Task: estimate the DFT (r2SCAN) result for an O atom (bonded to 2 In and 2 Ga at 1.87 to 2.46 Å) in amorphous indium gallium zinc oxide with an atomic ratio of In:Ga:Zn = 3:2:1 (defect-free, quenched sample 3) (remark: such values missed their lab check; a learned potential made the glass; the sign means little, as η is near 1).
Answer: C_Q(¹⁷O) 3.40 MHz and quadrupole asymmetry parameter η 0.96

Task: estimate the LAK on r²SCAN geometries result for an O atom (bonded to 3 In and 1 Ga; 2.84 Å from the defect) at an O vacancy holding two H (charge 0; as two H on metals; the missing O was bonded to 1 In and 2 Ga; nearest metals Ga at 2.0 Å, Ga at 2.1 Å, In at 2.4 Å, In at 2.9 Å and Ga at 3.6 Å) in amorphous InGaO_x (In/Ga = 2/1) (remark: such values missed their lab check; a learned potential made the glass).
Answer: C_Q(¹⁷O) 1.36 MHz

Task: estimate the DFT (r2SCAN) result for an O atom (bonded to 1 In and 2 Ga; 2.70 Å from the defect) at an O vacancy holding two H (charge +2; as one H on metal and a hydroxyl; the missing O was bonded to 3 Ga and 1 Zn; nearest metals Ga at 1.8 Å, Ga at 2.0 Å, Ga at 2.4 Å, Zn at 2.7 Å and Ga at 3.5 Å) in amorphous indium gallium zinc oxide with an atomic ratio of In:Ga:Zn = 1:4:1 (remark: such values missed their lab check; a learned potential made the glass).
Answer: C_Q(¹⁷O) 5.31 MHz and quadrupole asymmetry parameter η 0.25

Q: What does HSE06 on r²SCAN geometries give for an O atom (bonded to 2 Ga and 1 Zn; 2.02 Å from the defect) at an O vacancy holding two H (charge +2; as one H on metal and a hydroxyl; the missing O was bonded to 2 Ga and 1 Zn; nearest metals Ga at 1.9 Å, Ga at 1.9 Å, Ga at 3.5 Å, Zn at 3.8 Å and Ga at 3.8 Å) in amorphous Ga-Zn oxide (Ga:Zn = 1:1) (remark: such values missed their lab check; a learned potential made the glass; includes a lasting rearrangement of the glass)?
A: The C_Q(¹⁷O) is 3.93 MHz.

Q: What does DFT (r2SCAN) give for an O atom (bonded to 3 Ga; to 2 Ga and 1 Zn without the defect; 2.59 Å from the defect) at interstitial H (charge -1; as H on metal; nearest metals Ga at 1.6 Å, Zn at 2.0 Å, Ga at 3.1 Å, Zn at 3.1 Å and Zn at 3.2 Å) in amorphous GaZnO_x (Ga/Zn = 5/1) (remark: such values missed their lab check; a learned potential made the glass; usually not the lowest form at this charge; includes a lasting rearrangement of the glass)?
A: The C_Q(¹⁷O) is 3.81 MHz and the quadrupole asymmetry parameter η is 0.52.

Q: What does LAK on r²SCAN geometries give for an O atom (bonded to 3 Ga; 3.26 Å from the defect) at an O vacancy (charge +2; the missing O was bonded to 1 In and 2 Ga; nearest metals In at 2.3 Å, Ga at 2.5 Å, Ga at 2.9 Å, Ga at 3.1 Å and Ga at 3.3 Å) in amorphous InGaO_x (In/Ga = 1/5) (remark: such values missed their lab check; a learned potential made the glass; includes a lasting rearrangement of the glass)?
A: The C_Q(¹⁷O) is 6.38 MHz.